* ZrCuSn2 (space group P4/nmm), (100) slab, 4.1 Å film: PET-OMat-S (machine-learned potential) surface formation energy 0.91 J/m2
* cristobalite-type BAsO4, V_{O} (q = 0), 30-atom cell, from the pure elements: PBEsol defect formation enthalpy ΔH_f 2.29 eV
* CuInAl, (110) slab, about 9 Å thick, with Mg for the outermost In: PBE avg. NN distance r_NN 2.541 Å, thickness between the outermost atoms 6.627 Å, distance from a substituted site to the nearest host atom in the film 2.600 Å
* LiI, (001) film, about 15 Å thick, with Na for the outermost Li: PBEsol avg. NN distance r_NN 2.947 Å, thickness between the outermost atoms 12.31 Å, distance from a substituted site to the nearest host atom in the film 2.961 Å